| Crystal | Space group | Case | Functional | Remark | Result |
|---|---|---|---|---|---|
| gas-phase reaction Cr(CO)5(CNMe) → Cr(CO)4(CNMe) + CO | - | CNMe: methyl isocyanide | a collision-limit estimate on r2SCAN-D4//PBE0-D3(BJ) | not checked against measurements | log10 of an upper bound on the high-pressure rate constant in s⁻¹ at 200 °C -0.9; log10 of an upper bound on the high-pressure rate constant in s⁻¹ at 300 °C 2.7; log10 of an upper bound on the high-pressure rate constant in s⁻¹ at 400 °C 5.1 |
| BH3* + F* → BH2* + HF* step on the (110) surface of W | - | - | harmonic transition-state theory on optB88-vdW//rev-vdW-DF2 | the same calculation in rev-vdW-DF2 missed its lab check on barriers | log10 of the forward rate coefficient in s⁻¹ per surface site at 200 °C, for unit coverages of the reactants -5.1; log10 of the forward rate coefficient in s⁻¹ per surface site at 300 °C, for unit coverages of the reactants -2.0; log10 of the forward rate coefficient in s⁻¹ per surface site at 400 °C, for unit coverages of the reactants 0.3; log10 of the reverse rate constant in s⁻¹ at 300 °C, per site at unit coverages 8.8 |
| AlN (0001) face bearing NH3 on one in four first-layer Al atoms and NH2 on all the others, once F has displaced 1.0 NH2/nm² | - | simulation cell with a 1.00 nm² cross-section parallel to the surface | r2SCAN+rVV10 | the polar slab has an unscreened field | VBM of the upper half of the slab vs. vacuum -5.41 eV; CBM of the slab's upper half vs. vacuum -1.00 eV |
| amorphous indium gallium zinc oxide with an atomic ratio of In:Ga:Zn = 3:1:2 | - | Zn atom (bonded to 4 O at 1.96 to 2.10 Å), melt-quench model no. 4, without defects | HSE06 on r2SCAN geometries | such values missed their lab check; a learned potential made the glass | zinc-67 quadrupolar coupling C_Q -23.5 MHz |
| aqueous Si–Cl bond breaking by H2O with HF as promoter in Si(SiH3)3–Cl (cluster model for Si following halogen-based etching) | - | microsolvated by 3 extra waters, 1 mol/L etchant, associative route | PBE0-D3(BJ)/SMD//B3LYP-D4 | this method missed its lab check; the vibrations don't confirm a saddle | maximum Gibbs energy rise from the reactants or any minimum to a later transition state at 25 °C 41.1 kJ/mol; decadic logarithm of the Eyring–Polanyi rate per bond in s⁻¹ at 25 °C with etchant at 1 mol dm⁻³ 5.6 |
| amorphous indium gallium zinc oxide with an atomic ratio of In:Ga:Zn = 1:1:2 | - | O atom (bonded to 1 In, 1 Ga and 1 Zn; 3.18 Å from the defect) at an O vacancy (charge 0; the missing O was bonded to 1 In, 1 Ga and 2 Zn; nearest metals Zn at 1.8 Å, Ga at 2.1 Å, In at 2.5 Å, Zn at 2.6 Å and Zn at 2.9 Å) | r²SCAN | such values missed their lab check; a learned potential made the glass | C_Q (e²qQ/h) of ¹⁷O 4.43 MHz; asymmetry ηQ of the quadrupole coupling tensor 0.42 |
| the gas-phase dissociative ionization e⁻ + C2HF → CF⁺ + CH + 2 e⁻ | - | parent molecule: fluoroacetylene | PBE0-D3(BJ)//ωB97X-D3(BJ) | - | thermodynamic threshold energy at 0 K 17.03 eV |
| interstitial H at the Σ5 (210)[001] symmetric tilt grain boundary in CsCl-type NiAl | - | 2.73 solute atoms per nm² | r2SCAN + Landauer transport | this method missed its lab check on pure metals' clean boundaries; may not be converged | added area-specific resistance vs. the undoped boundary 0.043 fΩ m²; RA 0.860 fΩ m²; mean probability of electron backscattering at the interface 46.7 %; specific Landauer conductance (per unit area) 0.5430 ×10¹⁵ S/m² |
| amorphous InGaZnO4 with 6.9 OH per nm² | - | F atom (in ClF; bonded to Cl; accepting an H bond from O) of reacted ClF3 (split into ClF2O (with O from the slab, on In) and F (on In)), coverage 0.86 per nm² | r2SCAN on r2SCAN+rVV10 geometries | one small patch, and a learned potential made the glass; the surface is metastable, as it has a lower form; other products may be lower | atoms-in-molecules (AIM) charge on F in the ground state -0.49 e |
| As substituting for one Si atom at a depth of 4.5 Å in Si-terminated IrSi(011) | - | b < a < c setting | RPBE on rescaled rev-vdW-DF2 geometries | the same calculation in rev-vdW-DF2 missed its lab check on pure metals; a whole plane shifted sideways, so it may depend on the slab's size | substitution energy of As for Si (As referenced to gas-phase AsH3 minus 3/2 H2, Si to solid Si) 0.61 eV |
| gas-phase dissociative ionization e⁻ + Zr(CF3)(OMe)3 → Zr(CF3)(OMe)2⁺ (rearranged) + OCH3 + 2 e⁻ | - | - | ωB97M-V//ωB97X-D3(BJ) | not checked against measurements | thermodynamic threshold energy at 0 K 10.00 eV |
| reaction Ir(EtCp)* → Ir* + (EtCp)* on Ir(111) | - | - | harmonic transition-state theory on RPBE//rev-vdW-DF2 | the saddle has no imaginary mode on a rigid slab; DFT didn't follow the whole path | log10 of the rate constant of the forward reaction in s⁻¹ at 200 °C -16.0; log10 of the rate constant of the forward reaction in s⁻¹ at 300 °C -11.3; log10 of the rate constant of the forward reaction in s⁻¹ at 400 °C -7.9; log10 of the reverse rate constant in s⁻¹ at 300 °C, per site at unit coverages 2.8 |
| m-HfO2 (010) slab in vacuum (P21/c, 6 cation layers) | - | exchange of one O for 2 Cl on both faces, 1 per face per 26 Å² cell | one-shot HSE06 on r2SCAN+rVV10 orbitals and geometries | not checked against measurements; the k-mesh can miss a band edge | ionisation potential averaged over the two faces 8.96 eV; E_vac − E_CBM averaged over both faces 3.48 eV; calculated VBM–CBM gap (counting any surface states) 5.5 eV |
| substitutional Mg on Al sites at the Σ3 (112)[1-10] STGB in CsCl-structured RuAl | - | 2.29 at/nm² of solute | LAK + Landauer transport | the same calculation in r2SCAN missed its lab check on pure metals' clean boundaries; may not be converged | added area-specific resistance vs. the undoped boundary 0.049 fΩ m²; RA 0.746 fΩ m²; mean probability of electron backscattering at the interface 50.4 %; specific Landauer conductance (per unit area) 0.6764 ×10¹⁵ S/m² |
| methylated a-SiO2 representing SiOCH, with surface densities of 2.8 nm⁻² for Si-CH3 and 1.4 nm⁻² for OH | - | acetone adsorbed, 1.45 nm² supercell, gas pressure 10 Pa | transition-state theory on HSE06-D3(BJ)//r2SCAN+rVV10 | not checked against measurements; one patch of a glass that a learned potential made; the slab may have a lower form | log10(θ) at adsorption-desorption equilibrium for the intact molecule, 250 °C, reactions ignored -5.1 |
| Co(0001) (clean surface) | - | reaction HfCp(NMe2)3 → Hf(NMe2)3* + C5H5* (HfCp(NMe2)3 = (cyclopentadienyl)tris(dimethylamido)hafnium), cell footprint 0.84 nm² | RPBE//r2SCAN+rVV10 | r2SCAN+rVV10 missed its lab check on barriers; crowded by its periodic images; from a constrained structure, not a true saddle | barrier height measured from the adsorbed state -0.85 eV |
| CCCHCC* → CHCC* + C2* on Al-terminated θ-CuAl2(001) | - | - | RPBE//rev-vdW-DF2 | not checked against measurements; the surface itself rearranges | surface reaction energy ΔE, each adsorbate in its own cell 0.15 eV |
| reaction Ru(EtCp)(dmpd)* → Ru(CH3C(CH)CHC(CH2)CH3)(EtCp)* + H* on Ru(0001) precovered with 5.0 O per nm² | - | 1.59 nm² cell, dmpd: 2,4-dimethylpentadienyl | harmonic transition-state theory on RPBE//rev-vdW-DF2 | any barrier to entering the layer is left out; may be too fast, as any rise to the separated fragments isn't counted | log₁₀ of the reaction probability per gas-surface collision at 300 °C, without blocking by the layer -19.1 |
| Al-terminated CsCl-type NiAl(100) under a thin melt-quenched Al2O3 layer | - | surface cell of 131 Å², layer of 50 atoms/nm², ensemble average over 2 samples | r²SCAN | a learned potential made the layer | average Al(ads)–Al(substrate) bond distance 2.73 angstrom; average Al–O bond length between deposited atoms and the substrate 1.87 angstrom; average Ni–Al bond length between deposited atoms and the substrate 2.73 angstrom |
| CH3NHCCH* → CH3NCCH* + H* on Al/Co-terminated CoAl(110) | - | - | optB88-vdW//rev-vdW-DF2 | not checked against measurements | surface reaction energy ΔE, each adsorbate in its own cell -0.10 eV |
| gas-phase reaction Al(CH3)3 + Si(O)(OSiH3)3 → Al(CH2)(CH3)2 + Si(OH)(OSiH3)3 | - | second reactant: a molecular model of a non-bridging oxygen, which is an Si-O radical; surface modeled: silica | PW6B95-D3(BJ)//ωB97X-D3(BJ) | not checked against measurements; the pair has a much lower bound form, so the molecule may stay on the site instead | enthalpy change from reactants to products at 298 K -91.3 kJ/mol |
| Al2O3 | R-3c | corundum prototype, [0001] tensile test, uniaxial stress state | r²SCAN | past the first instability in r2SCAN | transverse strain perpendicular to the loading direction and to [2-1-10] at 15% tensile strain -1.6 %; transverse strain perpendicular to the loading direction and to [2-1-10] at 17.5% tensile strain -1.6 %; transverse strain perpendicular to the loading direction and to [2-1-10] at 20% tensile strain -1.4 %; transverse strain perpendicular to the loading direction and to [2-1-10] at 21.2% tensile strain -1.3 %; transverse strain perpendicular to the loading direction and to [2-1-10] at 22.5% tensile strain -1.0 % |
| a-InGaO (In:Ga = 1:1) | - | O atom (bonded to 1 In and 2 Ga; 3.14 Å from the defect) at an O vacancy (charge +2; the missing O was bonded to 2 In and 1 Ga; nearest metals In at 2.1 Å, In at 2.7 Å, Ga at 3.0 Å, Ga at 3.1 Å and Ga at 3.2 Å) | LAK on r2SCAN geometries | such values missed their lab check; a learned potential made the glass; includes a lasting rearrangement of the glass | C_Q (e²qQ/h) of ¹⁷O -4.65 MHz |
| substitutional defect P_S in an unsupported 1T-SnS2 sheet one monolayer thick | - | - | rev-vdW-DF2 | one charge is never the lowest in HSE06 (negative U); such values missed their lab check | (1+/0) charge transition level above the VBM 0.90 eV; (1+/0) charge transition level below the CBM 0.58 eV; CTL (+1/0) w.r.t. vacuum -6.04 eV; (0/1-) charge transition level above the VBM 0.76 eV; (0/1-) charge transition level below the CBM 0.73 eV; CTL (0/-1) w.r.t. vacuum -6.19 eV |
| OH/NH-covered β-Si3N4(0001), with 6.0 OH nm⁻² and 6.0 NH nm⁻² | - | reaction N-H* + Hf(OiPr)4 → N-Hf(OiPr)3* + iPrOH (Hf(OiPr)4 = tetraisopropoxohafnium), cell footprint 1.50 nm² | r2SCAN+rVV10 | the slab has a lower form | interatomic distance across the newly formed Hf–N bond in the relaxed product 2.21 angstrom |
| a 3-layer stack of H-MoTe2 in AbA BcB AbA stacking | - | sites lettered from the bottom, anions in capitals, doped by two symmetric gates, carriers at 300 K, atoms held fixed | r2SCAN+rVV10 | not checked against measurements | proportion of carriers residing in layer 1 from the bottom for a total sheet electron density of 1×10¹³ cm⁻² 0.36; proportion of carriers residing in layer 2 from the bottom for a total sheet electron density of 1×10¹³ cm⁻² 0.29; proportion of carriers residing in layer 3 from the bottom for a total sheet electron density of 1×10¹³ cm⁻² 0.36; proportion of carriers residing in layer 1 from the bottom for a total sheet electron density of 3×10¹³ cm⁻² 0.38; proportion of carriers residing in layer 2 from the bottom for a total sheet electron density of 3×10¹³ cm⁻² 0.23; proportion of carriers residing in layer 3 from the bottom for a total sheet electron density of 3×10¹³ cm⁻² 0.38 |
| dissociative attachment process e + C6F12O → F + CF3CFC(O)CF(CF3)2⁻ in the gas phase | - | parent molecule: perfluoro(2-methyl-3-pentanone) | r2SCAN-D4//ωB97X-D3(BJ) | not checked against measurements | thermodynamic threshold energy at 0 K 1.04 eV |
| D022 Al3Nb(112) / 7.3 O atoms per nm² / D022 Al3Nb(112) junction | - | stacking from bottom to top, close-packed rows parallel, leads aligned | r²SCAN | this method missed its lab check; an idealized interface; it has moments that may be an artifact | W_sep at the weakest cut 1.84 J/m^2 |
| partially Cl-substituted Si(100)-(2×1):H (one H per dimer atom, 5.1 H nm⁻² exchanged for Cl) | - | simulation cell with a 1.18 nm² cross-section parallel to the surface | r2SCAN+rVV10 | from a provisional projection | initial-state average ICOHP of the back bonds to Si left unbroken, for surface Si that gains 1 added Cl neighbours -5.35 eV; final-state average ICOHP of the unbroken back bonds to Si of surface Si atoms having 1 added Cl neighbors -5.30 eV |
| gas-phase dissociative electron attachment e⁻ + nPrNH2 → CH3CH2CHNH2⁻ + H | - | parent molecule: propylamine | r2SCAN-D4//ωB97X-D3(BJ) | not checked against measurements | thermodynamic threshold energy at 0 K 4.10 eV |
| gaseous CoH(chd) | - | name: (1,3-cyclohexadiene)hydridocobalt | ωB97M-V//ωB97X-D3(BJ) | not checked against measurements; a ground state's spin is unsure; spin-contaminated | vertical photodetachment energy of the anion 1.16 eV |
| Cu(100) surface at 1/4 monolayer carbon coverage | - | - | r2SCAN+rVV10 | the added element's arrangement is assumed | vacuum work function 5.1 eV |